Simulation summary

At the r2SCAN-D4/SMD//B3LYP-D4 level, the Ge–H oxidation reaction between GeF3-H and CH3C(O)OOH in water (explicit solvation by 3 extra waters, 1 molar etchant, oxidation in more than one elementary step) (remark: this method missed its lab check; the change with temperature is unreliable; ωB97M-V's barriers for Ge and SiGe are far above those from measured etch rates) shows a log10 of the per-bond transition state theory rate in s⁻¹ at 80 °C in 1 M etchant of 4.2.

According to r2SCAN+rVV10, Hf-substituted wurtzite Zn0.67Mg0.33O (cation-site fraction 2.08%) with compensating cation vacancies (cation-site fraction 2.08%) (zero external stress, random alloy modelled by one Zn30Mg16HfO48 SQS) (remark: not checked against measurements) has a piezoelectrically stiffened longitudinal sound velocity along the c axis of 6.03 km s⁻¹.

According to transition-state theory on optB88-vdW//r2SCAN+rVV10, the reaction MoOF4 → MoOF3* + F* on bare W(110) slab (1.13 nm² slab cell, gas phase at 10 Pa) (remark: r2SCAN+rVV10 missed its lab check on sticking probabilities; a lower path may exist; other bonds change too; the adsorbed molecule has a nearly broken bond; with estimated vibrations) has a base-10 logarithm of the unimolecular rate constant from the adsorbed state in s⁻¹ at 250 °C of 11.6.

According to r²SCAN, an ordered alloy with Be substituting for 1 of 16 Si atoms in elemental silicon [Fd-3m] (charge-neutral Si15Be cell with F-43m symmetry, sheared on the (111) plane in the [11-2] direction, remaining stresses relaxed to zero) has a length of the most stretched Si–Be bond at 38.5% shear strain of 2.402 Å and a length of the most stretched Si–Be bond at 42% shear strain of 2.436 Å.

According to r2SCAN on HSE06 geometries, the vacancy-C pair (V_Si–C_Si) in 4H-carborundum [P63mc] (4H polytype, charge -3, spin 1/2, on the hexagonal site of Si and the quasi-cubic site of Si, about Cs symmetry, nucleus: Si with 4 C at 1.86 to 1.92 Å, 1.88 Å from the atom with the most spin, mean of 2 alike) has a spin-up minus spin-down electron count in the atom's Voronoi cell of 0.003 electrons.

According to r2SCAN+rVV10, octafluorocyclobutane adsorbed on bare Ge(100), with buckled dimers (p(2×2)) (molecular adsorption, coverage 0.78 nm⁻²) (remark: this method missed its lab check) has an adsorption energy E_ads (negative = exothermic) of -0.42 eV.

According to HSE06 on r2SCAN geometries, an In atom (bonded to 6 O; 3.70 Å from the defect) at an O vacancy (charge +2; the missing O was bonded to 3 In; nearest metals In at 2.2 Å, In at 2.3 Å, In at 2.3 Å, In at 3.6 Å and In at 3.6 Å) in amorphous In-Ga-O with In:Ga = 3:1 (remark: such values missed their lab check, which had only other elements; a learned potential made the glass) has a C_Q(¹¹⁵In) of 190 MHz.

At the HSE06 on r2SCAN+rVV10 geometries level, magnesium-doped zinc blende ZnO, 16.7 at.% on the cation sublattice (zero external stress, random alloy modelled by one Zn40Mg8O48 SQS) (remark: this method missed its lab check) shows a calculated energy gap (counting any defect levels) of 2.82 eV.

According to r²SCAN, H_i defect in amorphous In-Ga-Zn oxide, cation ratio In:Ga:Zn = 3:1:2 (average of O sites with first-shell composition Ga2Zn1) (remark: a learned potential made the glass; not checked against measurements) has a relative energy with respect to the average oxygen site, charge +1 of -0.03 eV.

At the HSE06 level, an N atom (bonded to 1 H at 1.02 Å and 3 Ga at 1.92 to 1.94 Å; 0.9 Å into the GaN from the interface at the N face (000-1) of GaN) in a stack of Si3N4 on polar GaN surfaces (remark: one small model of the interface) shows a net charge on N from ground-state IAO population analysis of -0.83 e.

At the rev-vdW-DF2 level, AlCl3F* on Al-terminated Al3Ta(110) shows a shortest adsorbate-to-substrate Al–Ta bond distance of 2.76 Å, a shortest bond from adsorbate Al to surface Al of 2.84 Å, a shortest adsorbate-to-substrate Cl–Al bond distance of 2.31 Å, a shortest adsorbate-to-substrate F–Al bond distance of 1.86 Å, a r_max(Al–Cl), adsorbate-internal bonds of 2.52 Å and a d(Al–F) in the adsorbate of 1.91 Å.

According to PBE0-D3(BJ), gaseous SiMeCl3 has a dipole moment of the molecule, μ of 1.97 D, an E_HOMO of -9.18 eV, a calculated E_gap (HOMO-LUMO) of 8.76 eV, a zero-point energy (ZPE) of 111.7 kJ mol⁻¹, a standard entropy S° at 298 K of 350 J/(mol K) and a calculated harmonic wavenumber of the strongest IR absorption band of 580 1/cm.

According to harmonic transition-state theory on rev-vdW-DF2, the surface reaction BH3* → BH2* + H* over Ru(0001) in the presence of 2.5 adsorbed acac groups per nm² (1.59 nm² cell, acac: acetylacetonate) (remark: this method missed its lab check on clean surfaces' barriers; any barrier to entering the layer is left out) has a decadic logarithm of the reactive sticking coefficient at 300 °C in the absence of blocking by the layer of 0.0.

According to r2SCAN on HSE06 geometries, S on the N site (S_N) in beta-trisilicon tetranitride (charge -2, spin 1/2, on the N site with 3 Si at a mean 1.74 Å, about C1 symmetry, nucleus: Si with 3 N at 1.79 to 1.80 Å and 1 S at 2.21 Å, with the most spin) (remark: this charge is never the stable one; the isotropic part lacks core polarization) has an isotropic ²⁹Si hyperfine parameter A_iso of -457 MHz and a ²⁹Si dipolar hyperfine coupling T (A∥ = a_iso + 2T) of -33.9 MHz.

According to B3LYP-D4/C-PCM with no outer waters, [Cu(NH3)2(OH)(H2O)2]+ in water (square pyramidal, doublet) has a harmonic wavenumber of the highest-frequency mode of 3843 1/cm.

At the PBEsol level, randomly placed Si atoms on V sites in VSi2 [P6222] (3.2 per 100 lattice sites, or 10% of the V sites) shows an rms displacement u_rms of atoms from their lattice sites of 0.10 Å and a largest principal strain against the perfect crystal at equal volume (in any cell, uncertain by up to 2 points) of 0.6 %.

According to r2SCAN+rVV10, the reaction O-H* + Ta(NMe2)5 → O-Ta(NMe2)4* + HNMe2 (Ta(NMe2)5 = pentakis(dimethylamido)tantalum) at a full inhibitor layer of (dimethylamino)trimethylsilane (bound by SiMe3(NMe2) + H* → SiC3H9* + C2H7N; 2.8 per nm²) on amorphous SiO2 surface with an OH density of 4.1 nm⁻² (slab cell with a surface area of 1.45 nm²) (remark: not checked against measurements; one patch of a glass that a learned potential made; the slab has a lower form) has a reaction energy from the separated reactants to the adsorbed products of 2.39 eV and a reaction energy from the separated reactants to the separated products of 1.51 eV.

According to PBE0-D3(BJ)/SMD//B3LYP-D4 with no outer waters, the aqueous conversion of [CrO2(O2)(OH)]⁻ (roughly trigonal bipyramidal, singlet, ligand bound by 2 O) to [CrO3(HO2)]⁻ (tetrahedral, singlet, ligand bound by 1 O, protonated at O) (balanced by liquid water; ligand, in any protonation state: peroxide) (remark: not checked against measurements) has a ΔG°(25 °C) of 7.6 kJ mol⁻¹.

According to scalar-relativistic Hartree-Fock, an isolated neutral Li–V atom pair (lowest-energy electronic solution found, vs. two non-interacting atoms) (remark: not checked against measurements) has an interaction energy at a separation of 0.7 Å of 73.53 eV, an interaction energy at a separation of 0.8 Å of 47.47 eV, an interaction energy at a separation of 0.9 Å of 30.93 eV, an interaction energy at a separation of 1 Å of 20.53 eV, an interaction energy at a separation of 1.1 Å of 13.88 eV and an interaction energy at a separation of 1.2 Å of 9.836 eV.

At the r²SCAN level, Y on Hf's site near the interface of monoclinic HfO2(001) on amorphous SiO2 (0.9 Å into the monoclinic HfO2 from interface 2, at a site bonded to 7 O) (remark: one site in one model; the same calculation in HSE06 missed its lab check) shows a Hubbard U of the defect level, U_eff, with q = 0 as the middle charge state of 0.26 eV.

According to r²SCAN, interstitial B at the Σ3 (112)[1-10] symmetric tilt grain boundary in L12 Al3Sc (one solute per 1.64 nm² of boundary area) (remark: not checked against measurements; the host has moments that may be an artifact; the cut leaves faces that lie above the crystal's plain ones) has an effect of solute on work of separation, per solute atom, Rice-Wang (positive = cohesion-enhancing, negative = embrittling), without solute rearrangement to other surface sites of 0.24 eV, an areal change in separation energy caused by the solute, with no solute rearrangement to other sites on the fracture surface of 0.02 J m⁻² and a segregation energy to the free surface from an interstitial site in bulk Al3Sc, solute left where cleavage leaves it (negative if bound) of -0.97 eV.

According to r²SCAN, AlN (wurtzite), B content 16.7% of cation sites ((0001)-oriented film at -3% biaxial strain, single Al40B8N48 special quasirandom structure, monodomain) (remark: not checked against measurements; linear only in small strains) has a C11 of 509 GPa, a C12 of 195 GPa, a C13 of 112 GPa, a C33 of 431 GPa and a C44 of 120 GPa.

At the PBEsol on r2SCAN+rVV10 geometries level, a polar tetragonal (P4mm) PbTiO3(001) slab between the (001) faces of two short-circuited platinum electrodes (TiO2-terminated film of 17 cation planes under -1% biaxial strain, fcc Pt electrodes coherently strained to the film, sharp interfaces, monodomain) (remark: the same calculation in r2SCAN+rVV10 missed its lab check; includes any change in the interface's bonding) shows a Δφ_Bn on switching P from pointing toward the electrode to pointing away from it of 0.05 eV.

At the B2GP-PLYP-D3(BJ)//ωB97X-D3(BJ) level, the gas-phase dissociation WO(OMe)2 → W(OMe)2 + O (remark: not checked against measurements; a ground state's spin is unsure) shows an energy required to break the bond at T = 0 K of 7.56 eV.

At the RPBE on r2SCAN+rVV10 geometries level, one Au atom on free-standing monolayer h-BN with a divacancy (remark: not checked against measurements; leaving the opening costs more) shows a through-plane migration barrier across the sheet from the landing site of 0.22 eV.

According to rev-vdW-DF2, an adlayer of C6H6 on Mo/N-terminated β-Mo2N(001) (1.08 nm² cell) (remark: not checked against measurements; a forced packing, past saturation) has an average adsorption energy per adsorbate at a coverage of 4.6 nm⁻² (negative if bound) of 0.21 eV.

At the ωB97M-V//ωB97X-D3(BJ) level, the gas-phase dissociation Zn(NHMe)2 → Zn(NHMe) + NHMe (remark: not checked against measurements) shows an energy required to break the bond at T = 0 K of 3.27 eV.

According to r²SCAN, lanthanum–yttrium co-doped tetragonal Hf0.5Zr0.5O2 (P42/nmc), on 6.25% and 6.25% of cation sites respectively, with 3.12% of O sites vacant as compensation (zero external stress, random alloy modelled by one Hf14Zr14La2Y2O62 SQS) (remark: not checked against measurements) has a min(a_pc, b_pc, c_pc) of 5.146 Å, a middle pseudocubic lattice parameter of 5.151 Å and a longest pseudocubic lattice constant of 5.186 Å.

According to rev-vdW-DF2, CH3CH2C(O)CHCCHCH adsorbed on the Ir(211) surface has a sum of net atomic Bader charges over the adsorbate of -0.62 e, a Δφ on adsorption at 1.09 nm² per adsorbate of -0.87 eV and an ω_max of the adsorbate (harmonic) of 3028 1/cm.

At the r²SCAN level, an O atom (bonded to 1 In, 2 Ga and 1 Zn; 2.90 Å from the defect) at an O vacancy (charge +2; the missing O was bonded to 2 In and 1 Ga; nearest metals Ga at 2.1 Å, In at 2.5 Å, In at 2.5 Å, Ga at 2.6 Å and Ga at 3.3 Å) in amorphous InGaZnO4 (remark: not checked against measurements; a learned potential made the glass; without the cell's charged background, about 0.2 eV higher per unit of positive charge; with the core hole its sign may differ) shows an initial-state contribution to the O 1s binding energy shift from the average over O atoms in the defect-free film of 0.20 eV and an initial-state ΔBE(O 1s) vs. the same atom without the defect of 0.24 eV.

According to DD-r2SCAN, an interstitial Ta atom (Ta_i) in monoclinic hafnium dioxide (spin state with total moment 0 μB for defect charge +3 and 1 μB for defect charge +2) (remark: the spin is unsure; a lower electronic state was found; the host also self-traps holes; such barriers missed their lab check, and real ones can be far lower) has a ΔE_b for h⁺ capture (Marcus), initial charge state +2 of 1.97 eV.

At the r2SCAN+rVV10 level, a C atom (bonded to 3 H, and to Si of the surface) of intact adsorbed CH3 on pristine CoSi2(111) terminated by a complete Si–Co–Si triple layer (areal coverage of 0.91 per square nanometer) shows a length of the C–H bond of 1.09 Å, a C–Si(surf) bond length of 1.89 Å and a height z (z = 0 at the top heavy atom of the adsorbate-free surface) of 1.9 Å.